When ZnSn2O5 (Cmcm, no. 63) is calculated with GGA-PBEsol, the lowest optical phonon at the zone centre (negative if imaginary) is 64.60 cm⁻¹.

When TiGeTe (P4/nmm, no. 129) is calculated with GGA-PBEsol, the lowest optical phonon at the zone centre (negative if imaginary) is 96.74 cm⁻¹.